DFT results

r²SCAN on r²SCAN+rVV10 geometries predicts that an F atom (bonded to Nb; F-Nb 1.84 Å) of intact adsorbed NbF5 on bare Cu(111) (coverage 1.14 per nm²) (remark: a charge-transfer final state, so the main line may lie higher) has a Bader charge of F with the core hole (hole charge included) of 0.03 e and an adsorbate's uptake of Bader electrons in response to core ionisation (overstates the charge transfer) of 0.86.
r²SCAN on r²SCAN+rVV10 geometries predicts that a surface F atom (bonded to Zr of the adsorbate; 2.6 Å above the adsorbate-free surface's top heavy atom; one of 2 alike) beside reacted Zr(NMe2)4 (split into C4H12F2N2Zr (with F2 from the slab, with no bond to the surface) and 2 × C2H6N (on Si)) on silicon (100) surface in the 2×1 reconstruction with one fluorine atom bonded to each dimer atom (surface coverage 0.85 nm⁻²) (remark: other products may be lower) has a ground-state Bader charge of F of -0.73 e, a Bader charge of F with the core hole (hole charge included) of 0.01 e and a spread of the F 1s initial-state shifts across like atoms (highest minus lowest) of 0.29 eV.
r²SCAN on r²SCAN+rVV10 geometries predicts that an F atom (in F4Mo; bonded to Mo; F-Mo 1.83 Å) of reacted MoF6 (split into F4Mo (on Ga and O) and 2 × F (on Ga)) on bare β-Ga2O3(010) (coverage 0.73 per nm²) (remark: the surface is metastable, as it has a lower form; other products may be lower) has a ground-state Bader charge of F of -0.53 e.
DFT (r2SCAN) predicts that F diffusing interstitially in gold (Au) (Fm-3m, cubic) (at the top of the highest barrier on the 3D diffusion pathway, 7 Au neighboring F) has a Bader charge on F of -0.69 e and a volume of the F atom's Bader basin of 9.1 Å3.
r²SCAN on r²SCAN+rVV10 geometries gives an F atom (bonded to C, and to Ti of the surface) of intact adsorbed CH3F on bare TiN (100) substrate (surface coverage 0.86 nm⁻²) a ground-state Bader charge of F of -0.69 e, a Bader charge of F with the core hole (hole charge included) of -0.05 e and an adsorbate's uptake of Bader electrons in response to core ionisation (overstates the charge transfer) of 0.66.
r²SCAN on r²SCAN+rVV10 geometries gives an F atom (in F5W; bonded to W, and to Si of the surface) of reacted WF6 (split into F5W (on Ge and Si) and F (on Si)) on adsorbate-free (100) surface of Si0.5Ge0.5 with p(2×2)-ordered tilted dimers (surface coverage 0.82 nm⁻²) (remark: one random arrangement of the alloy; other products may be lower; less sure, as electrons probably drifted into a level that the hole pulls down) a Bader charge of F with the core hole (hole charge included) of -0.09 e and an adsorbate's uptake of Bader electrons in response to core ionisation (overstates the charge transfer) of 0.32.
r²SCAN on r²SCAN+rVV10 geometries predicts that an F atom (bonded to Mo; F-Mo 1.84 Å) of intact adsorbed MoF6 on HfO2(001) (monoclinic, clean surface) (surface coverage 0.95 nm⁻²) (remark: the surface is metastable, as it has a lower form; partly dissociated, with a bond stretched by over 18%; at best metastable, as a reacted form is lower; a bond of the surface opens) has a ground-state Bader charge of F of -0.53 e.
r²SCAN on r²SCAN+rVV10 geometries predicts that an F atom (bonded to Mo, and to Zn of the surface) of intact adsorbed MoF6 on hydroxylated wurtzite ZnO(0001) (5.6 bridging OH/nm²) (surface coverage 0.92 nm⁻²) (remark: the slab has an unscreened polarization field; partly dissociated, with a bond stretched by over 18%; a bond of the surface opens) has a ground-state Bader charge of F of -0.73 e, a Bader charge of F with the core hole (hole charge included) of -0.04 e and an adsorbate's uptake of Bader electrons in response to core ionisation (overstates the charge transfer) of 0.17.
DFT (r2SCAN) predicts that F diffusing interstitially in ruthenium oxide (RuO2) (P42/mnm, tetragonal) (highest-lying saddle-point configuration for fluorine migration in the [001] direction, with 2 Ru and 6 O beside the migrating atom) (remark: run without spin, though r2SCAN would give the crystal moments) has a Bader charge on F of -0.60 e and a volume of the F atom's Bader basin of 8.3 Å3.
DFT (r2SCAN) gives the Cd-F pair (Cd_Ga–F_N) in alpha-gallium(III) nitride (charge -1, atom: F with 2 Ga at 1.88 to 2.03 Å and 1 Cd at 2.24 Å, part of the defect) a ground-state Bader charge of F of -0.83 e.